DFT results

| crystal | case | functional | remark | result |
|---|---|---|---|---|
| α-cristobalite SiO2(101) surface with a coverage of 4.9 F/nm² | etch step (*O)2SiF2 + CF2(g) → (*O)SiF2-CF2-*O (CF2 inserting into the Si-O back bond; once the site has reacted with 1 HF), A_cell = 1.63 nm² | HSE06-D3(BJ)//r²SCAN+rVV10 with a CCSD(T) cluster correction | not checked against measurements | reactant adsorption energy (negative if bound) -0.18 eV; product energy minus the sum of the isolated reactant energies -0.44 eV |
| gaseous Al(NEt2) | name: (diethylamido)aluminium | binary-encounter-Bethe (BEB) theory on Hartree-Fock orbitals with an ωB97M-V threshold | not checked against measurements | total electron-impact ionization cross section at 50 eV 15.7 Å²; total electron-impact ionization cross section at 70 eV 16.3 Å²; total electron-impact ionization cross section at 100 eV 15.6 Å²; total electron-impact ionization cross section at 200 eV 12.1 Å²; total electron-impact ionization cross section at 500 eV 6.96 Å²; total electron-impact ionization cross section at 1000 eV 4.19 Å² |
| anatase cell of 8 TiO2 units with neodymium replacing 1 of the titanium atoms and 1 H in the interstices | most stable arrangement identified, P1 cell fully relaxed at 0 GPa | HSE06 on r²SCAN+rVV10 geometries | not checked against measurements; 4f levels left out | calculated E_g 4.01 eV |
| gaseous As2 | name: diarsenic | PBE0-D3(BJ)//ωB97X-D3(BJ) | not checked against measurements | vertical electron affinity EA_v 0.81 eV; adiabatic electron affinity 0.97 eV; vertical photodetachment energy of the anion 1.03 eV |